DFT results

crystal	method	remark	formation energy relative to CH4(g) and H2(g) [eV]
CH3CCCCH3 adsorbed on the Al/Rh-terminated RhAl(110) surface	optB88-vdW//rev-vdW-DF2	the same calculation in rev-vdW-DF2 missed its lab check	5.37